Computed values

Formula; Symmetry; System; Method; Remark; Result
clean Ti(0001); -; "C atom (in C3H7O; bonded to 3 H and C; one of 2 alike) of reacted iPrOH (split into C3H7O (on Ti) and H (on Ti)), at a coverage of 0.84/nm²"; r2SCAN ΔSCF on r2SCAN+rVV10 geometries; "not checked against measurements; other products may be lower"; "core-level C 1s binding-energy shift (relative to C bonded to 3 H and C in gaseous iPrOH, a mean over 2 such atoms, after adding the adsorbate-free surface's work function) -1.07 eV; initial-state part of the C 1s shift (relative to C bonded to 3 H and C in gaseous iPrOH, a mean over 2 such atoms, after adding the adsorbate-free surface's work function) 1.26 eV; final-state (screening) part of the C 1s shift (relative to C bonded to 3 H and C in gaseous iPrOH, a mean over 2 such atoms, after adding the adsorbate-free surface's work function) -2.33 eV"
amorphous Ta2O5 with 4.7 OH per nm²; -; "C atom (in C7H12HfNO; bonded to H, 2 C and Hf; one of 5 alike) of the adsorbed product of the step O-Hf(C5H5)(NMe2)2* + H2O → O-Hf(C5H5)(NMe2)(OH)* + HNMe2 (earlier: HfCp(NMe2)3 binds at O-H and loses NMe2 as HNMe2), coverage 0.79 per nm²"; PBEsol ΔSCF on r2SCAN+rVV10 geometries; "not checked against measurements; one small patch, and a learned potential made the glass; the surface is metastable, as it has a lower form; the product may have lower forms"; core-level C 1s binding-energy shift (relative to C bonded to H, 2 C and Hf in gaseous HfCp(NMe2)3) -0.51 eV
(101) surface of α-cristobalite SiO2 with a single-silanol density of 4.9 nm⁻²; -; "C atom (in C4H10InO3; bonded to 3 H and C; one of 2 alike) of the adsorbed product of the step O-InEt2* + O3 → O-InEt(OOOEt)* (earlier: InEt3 binds at O-H and loses Et as C2H6), at a coverage of 0.61/nm²"; HSE06 ΔSCF on r2SCAN+rVV10 geometries; "not checked against measurements; the product may have lower forms"; core-level C 1s binding-energy shift (relative to C bonded to 3 H and C in gaseous InEt3) 0.07 eV
Si-terminated bare CoSi2(111) surface (outermost trilayer Si-Co-Si); -; "C atom (bonded to H, 2 C and Ni; one of 6 alike) of intact adsorbed NiCp2, at a coverage of 0.91/nm²"; r2SCAN ΔSCF on r2SCAN+rVV10 geometries; "not checked against measurements; partly dissociated, with a bond stretched by over 18%"; "core-level C 1s binding-energy shift (relative to C bonded to 4 H in gaseous CH4, after adding the adsorbate-free surface's work function) -1.27 eV; initial-state part of the C 1s shift (relative to C bonded to 4 H in gaseous CH4, after adding the adsorbate-free surface's work function) 2.58 eV; final-state (screening) part of the C 1s shift (relative to C bonded to 4 H in gaseous CH4, after adding the adsorbate-free surface's work function) -3.85 eV"
dimerized Si(100) (2×1) with a monolayer of H, one on each dimer atom; -; "C atom (in C9H17N2Zr; bonded to H, 2 C and Zr; one of 5 alike) of the adsorbed product of the step Si-H* + ZrCp(NMe2)3 → Si-Zr(C5H5)(NMe2)2* + HNMe2, at a coverage of 0.85/nm²"; HSE06 ΔSCF on r2SCAN+rVV10 geometries; "not checked against measurements; the product may have lower forms"; core-level C 1s binding-energy shift (relative to C bonded to H, 2 C and Zr in gaseous ZrCp(NMe2)3) -0.15 eV
clean W(110); -; "C atom (in C5H15N2Si; bonded to 3 H and N; one of 4 alike) of reacted SiMe2(NMe2)2 (split into C5H15N2Si (on W) and CH3 (on W)), at a coverage of 0.88/nm²"; RPBE ΔSCF on r2SCAN+rVV10 geometries; "not checked against measurements; other products may be lower; the hole is probably overscreened in this small cell; a charge-transfer final state, so the main line may lie higher"; core-level C 1s binding-energy shift (relative to C bonded to 3 H and N in gaseous SiMe2(NMe2)2, after adding the adsorbate-free surface's work function) -0.17 eV
hydroxylated α-Al2O3(0001) slab carrying 15.3 bridging OH groups per square nanometer of surface; -; "C atom (in a molecule with no bond to the surface; bonded to 3 H and C; one of 3 alike) of intact adsorbed dicobalt hexacarbonyl tert-butylacetylene, at a coverage of 0.73/nm²"; HSE06 ΔSCF on r2SCAN+rVV10 geometries; not checked against measurements; core-level C 1s binding-energy shift (relative to C bonded to 3 H and C in gaseous CCTBA) -0.97 eV
clean Cu(100); -; "C atom (bonded to 2 H and C, and to Cu of the surface; one of 2 alike) of intact adsorbed C2H4, at a coverage of 0.99/nm²"; PBEsol ΔSCF on r2SCAN+rVV10 geometries; not checked against measurements; core-level C 1s binding-energy shift (relative to C bonded to 2 H and C in gaseous C2H4, after adding the adsorbate-free surface's work function) -2.15 eV
pristine C54 TiSi2(001); -; "C atom (in C9H17N2Zr; bonded to 3 H and N; one of 4 alike) of reacted ZrCp(NMe2)3 (split into C9H17N2Zr (on Si and Ti) and C2H6N (on Ti)), at a coverage of 0.64/nm²"; PBEsol ΔSCF on r2SCAN+rVV10 geometries; "not checked against measurements; the thin slab distorts; the surface is metastable, as it has a lower form; other products may be lower"; core-level C 1s binding-energy shift (relative to C bonded to 3 H and N in gaseous ZrCp(NMe2)3, after adding the adsorbate-free surface's work function) -1.50 eV
(2×2)-O/Ru(0001) (0.25 ML, hcp hollow); -; "C atom (bonded to 3 H and C; one of 3 alike) of intact adsorbed (2,4-dimethylpentadienyl)(ethylcyclopentadienyl)ruthenium, at a coverage of 0.99/nm²"; PBEsol ΔSCF on r2SCAN+rVV10 geometries; "not checked against measurements; the hole is probably overscreened in this small cell"; core-level C 1s binding-energy shift (relative to C bonded to 3 H and C in gaseous Ru(EtCp)(dmpd), C-C 1.50 Å, after adding the adsorbate-free surface's work function) -0.17 eV
clean AlN(10-10) surface; -; "C atom (in C12H10Co2O6; bonded to O and Co, and to N of the surface; one of 2 alike) of reacted dicobalt hexacarbonyl tert-butylacetylene (rearranged), at a coverage of 0.59/nm²"; HSE06 ΔSCF on r2SCAN+rVV10 geometries; "not checked against measurements; other products may be lower; less sure, as electrons probably drifted into a level that the hole pulls down"; core-level C 1s binding-energy shift (relative to C bonded to O and Co in gaseous CCTBA, a mean over 6 such atoms) -1.17 eV
bare Ge(100), with buckled dimers (p(2×2)); -; C atom (bonded to 2 H, C and S) of intact adsorbed BuSH, coverage 0.78 per nm²; PBEsol ΔSCF on r2SCAN+rVV10 geometries; "not checked against measurements; less sure, as electrons probably drifted into a level that the hole pulls down"; core-level C 1s binding-energy shift (relative to C bonded to 2 H, C and S in gaseous BuSH) -1.04 eV
4H-SiC; P63mc; C on Si's site next to N on C's site, 4H polytype, charge -1, on the Si site with 4 C at 1.88 to 1.89 Å and the C site with 4 Si at 1.88 to 1.90 Å, atom: C with 3 C at 1.61 to 1.62 Å, part of the defect; HSE06 ΔSCF on r2SCAN geometries; such values missed their lab check; core-level C 1s binding-energy shift (relative to the mean over C's sites in the perfect crystal) 0.75 eV
bare β-Ga2O3(010); -; "C atom (in C6H16NSi; bonded to H, N and 2 C; C-N 1.51 Å, C-C 1.52 to 1.53 Å) of reacted SiH3(NiPr2) (split into C6H16NSi (on Ga and O) and H (on Ga)), coverage 0.73 per nm²"; HSE06 ΔSCF on r2SCAN+rVV10 geometries; "not checked against measurements; the surface is metastable, as it has a lower form; other products may be lower"; core-level C 1s binding-energy shift (relative to C bonded to H, N and 2 C in gaseous SiH3(NiPr2)) 0.01 eV
Ir(111) slab with a p(2×2) array of O adatoms in threefold fcc positions (¼ monolayer); -; "C atom (bonded to 3 H and O; one of 4 alike) of intact adsorbed Ti(OMe)4, at a coverage of 0.98/nm²"; RPBE ΔSCF on r2SCAN+rVV10 geometries; "not checked against measurements; a bond of the surface opens"; core-level C 1s binding-energy shift (relative to C bonded to 3 H and O in gaseous Ti(OMe)4, after adding the adsorbate-free surface's work function) -1.06 eV
hydroxylated monoclinic ZrO2(001), with 7.5 bridging OH per nm²; -; "C atom (in CH3AlCl; bonded to 3 H and Al) of the adsorbed product of the step O-H* + AlMe2Cl → O-AlMeCl* + CH4, coverage 0.93 per nm²"; PBEsol ΔSCF on r2SCAN+rVV10 geometries; "not checked against measurements; the product may have lower forms"; core-level C 1s binding-energy shift (relative to C bonded to 3 H and Al in gaseous AlMe2Cl) -1.94 eV
β-Si3N4(0001) (6.0 NH2/nm², 6.0 NH/nm²); -; "C atom (in a molecule with no bond to the surface; bonded to H, C and 2 Co) of intact adsorbed dicobalt hexacarbonyl tert-butylacetylene, at a coverage of 0.67/nm²"; HSE06 ΔSCF on r2SCAN+rVV10 geometries; "not checked against measurements; less sure, as electrons probably drifted into a level that the hole pulls down"; core-level C 1s binding-energy shift (relative to C bonded to H, C and 2 Co in gaseous CCTBA) -1.10 eV
bare anatase TiO2(101); -; "C atom (bonded to 3 F and C; one of 2 alike) of intact adsorbed hexafluoroacetylacetone (enol), coverage 0.86 per nm²"; PBEsol ΔSCF on r2SCAN+rVV10 geometries; "not checked against measurements; at best metastable, as a reacted form is lower"; core-level C 1s binding-energy shift (relative to C bonded to 3 F and C in gaseous Hhfac, a mean over 2 such atoms) -1.41 eV
clean RuAl(110) surface; -; "C atom (bonded to H and 2 C, and to Ru of the surface; one of 2 alike) of intact adsorbed RuCp2, at a coverage of 1.00/nm²"; RPBE ΔSCF on r2SCAN+rVV10 geometries; "not checked against measurements; partly dissociated, with a bond stretched by over 18%; at best metastable, as a reacted form is lower"; core-level C 1s binding-energy shift (relative to C bonded to H, 2 C and Ru in gaseous RuCp2, after adding the adsorbate-free surface's work function) -1.51 eV
Y2O3(111) (bixbyite, hydroxylated, bridging OH: 3.1 nm⁻²); -; "C atom (in C2H3O2; bonded to 3 H and C) of reacted acetic acid (split into C2H3O2 (on Y) and H (on O)), at a coverage of 0.52/nm²"; PBEsol ΔSCF on r2SCAN+rVV10 geometries; "not checked against measurements; other products may be lower"; core-level C 1s binding-energy shift (relative to C bonded to 3 H and C in gaseous AcOH) -1.66 eV
OH/H-terminated Si0.5Ge0.5(100) (OH on Si and H on Ge of each dimer, alternating sides along the row); -; "C atom (in C2H5; bonded to 2 H and C, and to Si of the surface) of reacted AlEt3 (split into C4H11AlO (with OH from the slab, with no bond to the surface) and C2H5 (on Si)), at a coverage of 0.82/nm²"; PBEsol ΔSCF on r2SCAN+rVV10 geometries; "not checked against measurements; one random arrangement of the alloy; other products may be lower"; core-level C 1s binding-energy shift (relative to C bonded to 2 H, C and Al in gaseous AlEt3) -0.69 eV
bare amorphous HfO2; -; "C atom (in C2H5S; bonded to 2 H, C and S) of reacted EtSH (split into C2H5S (on Hf) and H (on O)), coverage 0.84 per nm²"; r2SCAN ΔSCF on r2SCAN+rVV10 geometries; "not checked against measurements; one small patch, and a learned potential made the glass; other products may be lower"; "core-level C 1s binding-energy shift (relative to C bonded to 2 H, C and S in gaseous EtSH) -1.70 eV; initial-state part of the C 1s shift (relative to C bonded to 2 H, C and S in gaseous EtSH) -0.21 eV; final-state (screening) part of the C 1s shift (relative to C bonded to 2 H, C and S in gaseous EtSH) -1.49 eV"
clean Mo(110); -; "C atom (bonded to 3 H and C; one of 12 alike) of intact adsorbed Hf(OtBu)4, at a coverage of 0.65/nm²"; RPBE ΔSCF on r2SCAN+rVV10 geometries; not checked against measurements; core-level C 1s binding-energy shift (relative to C bonded to 3 H and C in gaseous Hf(OtBu)4, after adding the adsorbate-free surface's work function) -0.68 eV
hydroxylated hexagonal La2O3(0001), with 10.0 OH per nm²; -; "C atom (in C7H12NOZr; bonded to 3 H and N; one of 2 alike) of the adsorbed product of the step O-Zr(C5H5)(NMe2)2* + H2O → O-Zr(C5H5)(NMe2)(OH)* + HNMe2 (earlier: ZrCp(NMe2)3 binds at O-H and loses NMe2 as HNMe2), coverage 0.83 per nm²"; PBEsol ΔSCF on r2SCAN+rVV10 geometries; "not checked against measurements; one of several forms of this termination; the surface is metastable, as it has a lower form; the product may have lower forms; a little less sure, as it converged slowly"; core-level C 1s binding-energy shift (relative to C bonded to 3 H and N in gaseous ZrCp(NMe2)3) -1.69 eV
bare Pt(111); -; "C atom (bonded to O and Mo, and to Pt of the surface; one of 3 alike) of intact adsorbed Mo(CO)6, coverage 0.94 per nm²"; RPBE ΔSCF on r2SCAN+rVV10 geometries; "not checked against measurements; at best metastable, as a reacted form is lower"; core-level C 1s binding-energy shift (relative to C bonded to O and Mo in gaseous hexacarbonylmolybdenum, after adding the adsorbate-free surface's work function) -1.69 eV
In2O3(111) (bixbyite, hydroxylated, bridging OH: 3.4 nm⁻²); -; "C atom (in C8H24N4Ta; bonded to 3 H and N; one of 8 alike) of the adsorbed product of the step O-H* + Ta(NMe2)5 → O-Ta(NMe2)4* + HNMe2, at a coverage of 0.56/nm²"; PBEsol ΔSCF on r2SCAN+rVV10 geometries; "not checked against measurements; the product may have lower forms"; core-level C 1s binding-energy shift (relative to C bonded to 3 H and N in gaseous Ta(NMe2)5) -0.51 eV
bare InP(110); -; C atom (bonded to H and 2 O) of intact adsorbed HCOOH, coverage 0.68 per nm²; HSE06 ΔSCF on r2SCAN+rVV10 geometries; "not checked against measurements; less sure, as electrons probably drifted into a level that the hole pulls down"; core-level C 1s binding-energy shift (relative to C bonded to H and 2 O in gaseous HCOOH) -1.94 eV
clean Ag(111); -; "C atom (in CH3; bonded to 3 H, and to Ag of the surface) of the adsorbed product of the step AlMe3 → AlMe2* + Me*, at a coverage of 0.87/nm²"; RPBE ΔSCF on r2SCAN+rVV10 geometries; "not checked against measurements; the product may have lower forms"; core-level C 1s binding-energy shift (relative to C bonded to 3 H and Al in gaseous AlMe3, after adding the adsorbate-free surface's work function) -2.53 eV